DFT results

## amorphous InGaZnO4, O atom (neighbours Ga at 1.91 Å (which has 4 O), Ga at 1.92 Å (4 O), Ga at 1.97 Å (5 O), Zn at 2.06 Å (6 O)), defect-free, quenched sample 2, 1 eV broadening, energy scale calibrated to ZnO's measured peak
LAK with a full core hole on r2SCAN geometries results
remark: not checked against measurements; a learned potential made the glass
peak cross-section of the O K-edge absorption (1st of 2 peaks): 1.08 Mb
peak cross-section of the O K-edge absorption (2nd of 2 peaks): 0.83 Mb